Be2Si2BiAs3 (space group C2)
functional: DFT-HSE06
mean distance from the Bi site to its 4 nearest neighbours: 2.536 Å